Calculated properties

- Cd2SPo (I-42d): DFT (PBEsol) (remark: without LO-TO splitting) top zone-centre optical mode 264 cm⁻¹
- Ti₇Ni₃ (P6₃mc): SevenNet-l3i5 (machine-learned potential) (remark: without LO-TO splitting) top zone-centre optical mode 263 cm⁻¹
- TaNbN₂ (P6̄m2): DFT (PBEsol) (remark: without LO-TO splitting) top zone-centre optical mode 619 cm⁻¹
- CrRh (Cmmm): MACE-MPA-0 (machine-learned potential) (remark: without LO-TO splitting) top zone-centre optical mode 251 cm⁻¹
- Hf₂AgCu (P4mm): MACE-MPA-0 (machine-learned potential) (remark: without LO-TO splitting) top zone-centre optical mode 148 cm⁻¹
- Cd₄ZnS₅ (Imm2): DFT (PBEsol) (remark: without LO-TO splitting) top zone-centre optical mode 310 cm⁻¹
- Sc3SiN (P4/mbm): PET-OMAD-S (machine-learned potential) (remark: without LO-TO splitting) top zone-centre optical mode 535 cm⁻¹
- Fr₂MgF₄ (I4/mmm): DFT (PBEsol) (remark: without LO-TO splitting) top zone-centre optical mode 463 cm⁻¹
- BeZn4Se3Te2 (Imm2): DFT (PBEsol) (remark: without LO-TO splitting) top zone-centre optical mode 481 cm⁻¹
- Ru₅Pt₂ (Immm): DFT (PBEsol) (remark: without LO-TO splitting) top zone-centre optical mode 220 cm⁻¹
- HgZnSeTe (Pmn21): DFT (PBEsol) (remark: without LO-TO splitting) top zone-centre optical mode 204 cm⁻¹
- CaLa₂O₂ (I4/mmm): MACE-MPA-0 (machine-learned potential) (remark: doubtful: it relaxed to a cell whose proportions differ from the given one's by over 8%; without LO-TO splitting) top zone-centre optical mode 348 cm⁻¹
- Ta₄FeCo (I422): SevenNet-0 (machine-learned potential) (remark: without LO-TO splitting) top zone-centre optical mode 239 cm⁻¹
- NiCu2Si (I-4m2): MACE-MPA-0 (machine-learned potential) (remark: without LO-TO splitting) top zone-centre optical mode 284 cm⁻¹
- CaScTaIr2 (I-4m2): PET-MAD-S 1.6 (machine-learned potential) (remark: without LO-TO splitting) top zone-centre optical mode 272 cm⁻¹
- LaYO₂Te (I4mm): DFT (PBEsol) (remark: without LO-TO splitting) top zone-centre optical mode 466 cm⁻¹